Calculated properties

Within PBE, the B-doped Cu Σ5(100) twist grain boundary is found to have a work of separation of 2.70 J m-2, an average segregation energy of -1.59 eV per solute, a ΔE$_{seg}$ of the most weakly bound solute of -1.59 eV and a grain boundary excess length of 0.426 Å.